| crystal | system | method | remark | result |
|---|---|---|---|---|
| clean Ge(001)-(2×1) surface | reaction SiH4(g) → SiH3* + H* (dissociative adsorption; SiH3 goes to the Ge atom and H to the B atom) at the two atoms of one dimer (bare Ge and bare B), slab model with a 2.56 nm² lateral cell | HSE06-D3(BJ)//r2SCAN+rVV10 | r2SCAN+rVV10 missed its lab check on barriers; a higher saddle may lie on the way; the saddle covers only a later part of the step; the saddle covers only part of the step | reverse reaction barrier 1.22 eV |
| amorphous SiO2 carrying 2.1 O-bound trimethylsilyl groups and 2.1 OH on each square nanometer | etch step (*O)3Si(OSi(CH3)3) + HCl(g) → (*O)3SiCl + Si(CH3)3(OH)(g) (HCl replacing OSi(CH3)3), at the Si atom initially coordinated to four O atoms at 1.59, 1.61, 1.65 and 1.65 Å, breaking the 1.59 Å bond, 1.45 nm² supercell | HSE06-D3(BJ)//r2SCAN+rVV10 | r2SCAN+rVV10 missed its lab check on barriers; a higher saddle may lie on the way; one patch of a glass that a learned potential made; one site of one small amorphous model; the saddle covers only a later part of the step; the saddle covers only part of the step | activation energy of the reverse reaction starting from the adsorbed products 0.88 eV |
| clean (111) surface of Cu | reaction MoOCl4 → MoOCl3* + Cl* (dissociative adsorption), slab model with a 0.88 nm² lateral cell | r2SCAN+rVV10 | this method missed its lab check on barriers; a higher saddle may lie on the way; the saddle covers only a later part of the step; the saddle covers only part of the step | reverse reaction barrier 0.08 eV |
| Si dangling bond with back-bonds to two Si and one Ge near the interface between SiO2 and Si0.75Ge0.25(110) pseudomorphic to Si | 0.8 Å into the Si0.75Ge0.25 from interface 2, total charge 0, reaction: Si• + H2O → Si-OH + H | LC-ωPBE | one path at one site in one model; the bonds that change differ from those named; the released atom ends up bonded, not free; an end point may not be fully relaxed; not checked against measurements | activation energy of the reverse reaction 0.46 eV |
| bare α-Al2O3(0001) | ligand transfer O* + COF2 → O-COF* + F*, which hands F to a top Al atom (originally bonded to 3 O), 1.37 nm² cell | r2SCAN+rVV10 | not checked against measurements; a barrierless path may exist; a higher saddle may lie on the way; the saddle covers only a later part of the step; the saddle covers only part of the step | E_a,rev 1.21 eV |
| H-covered Ge(001)-2×1 | reaction Ge2H6(g) + H* → GeH3* + GeH4(g) (exchange with a surface group; the molecule's Ge atom gives one of its own H atoms to the leaving group, and takes the surface's) at a surface Sn atom next to Ge, 2.56 nm² cell | RPBE//r2SCAN+rVV10 | not checked against measurements; a lower path may exist; the path's product lies well above the lowest | reverse reaction barrier relative to the adsorbed product state 0.69 eV |
| a Si dangling bond (backed by two O and one Si) near the interface of SiO2 on Si(001) (model 2) | 0.9 Å into the amorphous SiO2 from interface 1, total charge 0, reaction: Si-F + H2O → Si-OH + HF | RPBE | one path at one site in one model; the products have a lower arrangement; not checked against measurements | activation energy of the reverse reaction 0.96 eV; energy of the final state relative to the initial state 0.57 eV |